Calculated properties

Rh2CuAl (No. 25)
functional: DFT-PBEsol
density of electronic states g(E) within roughly 0.4 eV on either side of the Fermi level: 0.855 states/eV per atom

Pt3TeSe5 (No. 157), iron substituting for platinum, 1 out of 9
functional: rev-vdW-DF2
density of electronic states g(E) within roughly 0.4 eV on either side of the Fermi level: 0.386 states/eV per atom

SrAg5 (P6/mmm)
functional: PW91
density of electronic states g(E) within roughly 0.4 eV on either side of the Fermi level: 0.395 states/eV per atom

WNbSi4 (No. 12), tantalum substituting for niobium, 1 out of 6
functional: DFT-PBE
density of electronic states g(E) within roughly 0.4 eV on either side of the Fermi level: 0.265 states/eV per atom

K2PtCl6-type Rb2WCl6
functional: DFT-PBEsol
remark: doubtful: the average over energy may be far from the value at the Fermi level itself, and can even change the other way
density of electronic states g(E) within roughly 0.4 eV on either side of the Fermi level: 0.753 states/eV per atom

Be2YN2Br (No. 187), selenium substituting for bromine, 1 out of 4
functional: DFT-PBE
remark: doubtful: the average over energy may be far from the value at the Fermi level itself, and can even change the other way
density of electronic states g(E) within roughly 0.4 eV on either side of the Fermi level: 0.259 states/eV per atom

BeCo (Pm-3m), neutral Co vacancy, 32-atom cell
functional: DFT-PBE
remark: doubtful: the average over energy may be far from the value at the Fermi level itself, and can even change the other way
density of electronic states g(E) within roughly 0.4 eV on either side of the Fermi level: 0.877 states/eV per atom
near-EF spin polarization: -46.44 %

CrB (No. 63), neutral hydrogen in an interstitial position, 24-atom host supercell
functional: DFT-r2SCAN
density of electronic states g(E) within roughly 0.4 eV on either side of the Fermi level: 0.604 states/eV per atom

WMoN2 (No. 26), antimony substituting for molybdenum, 1 out of 8
functional: DFT-r2SCAN
density of electronic states g(E) within roughly 0.4 eV on either side of the Fermi level: 0.354 states/eV per atom

WSiC2 (No. 186)
functional: RPBE
density of electronic states g(E) within roughly 0.4 eV on either side of the Fermi level: 0.389 states/eV per atom

TiW (No. 65)
functional: DFT-PBEsol
density of electronic states g(E) within roughly 0.4 eV on either side of the Fermi level: 1.188 states/eV per atom

CaRh2 (Fd-3m), neutral O interstitial, 24-atom cell
functional: WC
density of electronic states g(E) within roughly 0.4 eV on either side of the Fermi level: 0.856 states/eV per atom

SnSi5Ge5C (No. 6), antimony substituting for silicon (site 1 of 5), 1 out of 10
functional: DFT-PBEsol
density of electronic states g(E) within roughly 0.4 eV on either side of the Fermi level: 0.137 states/eV per atom

Sr2CuNi3As4 (C222)
functional: DFT-PBE
density of electronic states g(E) within roughly 0.4 eV on either side of the Fermi level: 0.564 states/eV per atom
mixing energy relative to SrNi2As2 and SrCu2As2 in the I4/mmm structure: 5.178 meV/atom

NbWS4, neutral sulfur-site vacancy (next to 1 Nb and 2 W) in a sheet, 36-atom host supercell
functional: DFT-PBE
density of electronic states g(E) within roughly 0.4 eV on either side of the Fermi level: 0.364 states/eV per atom

breithauptite (NiSb) (P63/mmc), Fe substituting for Ni, 6.25% Fe
functional: DFT-PBEsol
density of electronic states g(E) within roughly 0.4 eV on either side of the Fermi level: 0.541 states/eV per atom
near-EF spin polarization: -2.89 %
M_tot per cell: 0.951 μB
largest single-site spin moment (m_max): 0.766 μB

MoWO5 (No. 6)
functional: optB88-vdW
density of electronic states g(E) within roughly 0.4 eV on either side of the Fermi level: 0.333 states/eV per atom

Ni2GeSi (No. 25)
functional: PW91
density of electronic states g(E) within roughly 0.4 eV on either side of the Fermi level: 0.471 states/eV per atom

HfZr2Ti2N5 (No. 139), chlorine substituting for nitrogen (next to 1 Ti and 5 Zr), 20% Cl doping
functional: DFT-PBEsol
remark: doubtful: the average over energy may be far from the value at the Fermi level itself, and can even change the other way
density of electronic states g(E) within roughly 0.4 eV on either side of the Fermi level: 0.395 states/eV per atom

RuPtCoAl3 (No. 99)
functional: DFT-PBEsol
density of electronic states g(E) within roughly 0.4 eV on either side of the Fermi level: 0.394 states/eV per atom
largest single-site spin moment (m_max): 0.264 μB

LuYIr6B3C (No. 187)
functional: revPBE
density of electronic states g(E) within roughly 0.4 eV on either side of the Fermi level: 0.354 states/eV per atom

FeIn2S4 (No. 141), oxygen substituting for sulfur, 1 out of 16
functional: DFT (LDA)
density of electronic states g(E) within roughly 0.4 eV on either side of the Fermi level: 0.406 states/eV per atom
near-EF spin polarization: -84.41 %
M_tot per cell: 16 μB
largest single-site spin moment (m_max): 3.371 μB

LiMg3Ag4 (Im-3m), neutral Ag vacancy, 32-atom cell
functional: SCAN
density of electronic states g(E) within roughly 0.4 eV on either side of the Fermi level: 0.290 states/eV per atom

Li2Ga2AlGe (P1), Pb substituting for Ga (site 3 of 4), 1 in 8
functional: SCAN
density of electronic states g(E) within roughly 0.4 eV on either side of the Fermi level: 0.211 states/eV per atom